Calculations on Cu6PtRh (space group P-6m2, No. 187) with SevenNet-l3i5 (machine-learned potential) yield a bulk modulus of 171 GPa.
With PET-OMat-S (machine-learned potential), we obtain for Rh3NdC (space group Pm-3m, No. 221) (biaxial ε_∥ = -1.5%, (001) plane) an energy relative to the unstrained cell of 4.883 meV/atom and a mean in-plane stress, positive in tension of -3.520 GPa.
Calculations on 2H-ZnS (initialized in the wurtzite phase) with Stillinger-Weber (force field) yield an energy relative to the P63mc structure of 0.00 meV/atom.
Calculations on WVSi4 (space group Cmmm, No. 65) (uniaxial strain ε = -1% along [100]) with DFT-r2SCAN yield a density of states within about 0.2 eV of the Fermi level of 0.302 states/eV per atom, an energy relative to the unstrained cell of 1.870 meV/atom and a uniaxial stress, positive in tension of -4.565 GPa.
With DFT-r2SCAN, we obtain for wurtzite Si0.5Ge0.5 (space group P63mc, No. 186) (biaxial ε_∥ = +1.5%, (0001) plane) an electron effective mass of 0.13 m_e.
Calculations on ScIn2GaO6 (space group R3) with DFT (LDA) yield a formation energy of -2.48 eV/atom.
Calculations on InLiO (space group P4/mmm) with SevenNet-l3i5 (machine-learned potential) yield a bulk modulus of 85 GPa.
With DFT-PBEsol, we obtain for HfZrSiO6 (space group P2221, No. 17) (P2221 ordering, 0% unlike pairs) a formation energy of -3.13 eV/atom.